DFT results

formula  space group  system  measured  method  remark  result
Al3 Co2  P3̄m1, No. 164  -  -  HSE06  -  C33 311.0 GPa; C44 77.87 GPa; VRH Poisson's ratio 0.272; longitudinal acoustic velocity (polycrystalline average) 7.304 km/s; polycrystalline transverse sound velocity 4.088 km/s; θD from the mean sound velocity 573.8 K
Ge1 Se4 Sn1  C2/m, No. 12  -  -  LDA  -  bulk elastic modulus 40 GPa
Cu1 In1 Sb1  P3m1, No. 156  -  -  HSEsol+SOC  -  theoretical band gap Eg 0.00 eV
CsRbThSrS4  P2/m  -  -  r²SCAN+SOC  -  heat of formation -2.10 eV atom⁻¹
Al1 Ca1 F6  Fm3̄m, No. 225  under uniaxial strain of -0.75% in the [111] direction  -  vdW-DF3-opt1  -  volume per atom 16.4 Å^3/atom
Cl1 F1 I1 Sc1  R3m, No. 160  -  -  r²SCAN+D3(BJ)  doubtful  effective mass of electrons 1.55 m_e
S2 Sb2 Te1  R3̄m, No. 166  -  -  rev-vdW-DF2  -  frequency of the lowest Γ-point optical mode (negative values denote imaginary frequencies) 40.46 cm-1
HfV2AlIn3  Fmm2  -  -  HSE06  -  density of states within about 0.4 eV of the Fermi energy 0.390 states/eV per atom; polycrystalline shear modulus in the Voigt-Reuss-Hill approximation 56.69 GPa; VRH Young's modulus 147.1 GPa; highest zone-center phonon frequency of the computed cell 334.9 cm-1; ΔE_mix vs. I4/mmm HfV₂In₄ and I4/mmm HfV₂Al₄ 21.27 meV per atom; VRH Poisson's ratio 0.297
Al1 B2 P2 Sb1  P3m1, No. 156  -  -  r2SCAN  -  volume per atom 16.8 Å^3/atom
O4 Pb2 Ta1  I4/mmm, No. 139  pressurized to 2 GPa  -  HSE12  -  volume per atom 14.9 Å^3/atom
Al1 As5 Ga2 In2  R3m, No. 160  -  -  HSE06  -  theoretical band gap Eg 0.72 eV
Cd1 Ga1 Sc2  Fm3̄m, No. 225  same cell size and shape as Sc₂ZnGa  -  MACE-MPA-0 (machine-learned potential)  without LO-TO splitting  highest Γ-point phonon frequency 222 cm-1
indium orthovanadate (InVO₄)  I4₁/amd, No. 141  -  InVO4 (phase not stated): density 4.61 g/cm³ (crystalline phase)  r2SCAN  -  crystallographic density Dx 5.203 g/cm^3; average nearest-neighbor distance 1.780 Å; lattice parameter a 6.807 Å; c-axis lattice parameter 6.330 Å; average distance d_avg from In to the 8 nearest atoms 2.306 Å
Cu1 Mo1 Ti1 Zr1  F4̄3m, No. 216  -  -  PBEsol  -  density of states within about 0.2 eV of the Fermi energy 0.773 states/eV per atom; ⟨vF⟩ 3.636 10⁵ m/s; polycrystalline shear modulus in the Voigt-Reuss-Hill approximation 56.96 GPa; VRH Young's modulus 152.5 GPa; C11 214.3 GPa; C12 128.8 GPa
K3F2Br  Immm  -  -  LDA  doubtful: it includes the strain energy of another functional's geometry  heat of formation -2.56 eV atom⁻¹
Be2 N3 P1  Cmc2₁, No. 36  pressurized to 10 GPa  -  PBEsol  -  static relative permittivity 8.5